Calculations on Zr2NiPt (#38) with r2SCAN yield a theoretical density of 10.07 g/cm³, a decomposition energy ΔE_d (compound minus competing phases) of 14 meV per atom, an E_coh per atom of 6.25 eV/atom and a density of states at the Fermi level of 0.46 per eV per atom.

Calculations on Ba2Rh9Cd2Zn6 (#166) with r2SCAN yield an E_form of -0.3 eV/atom.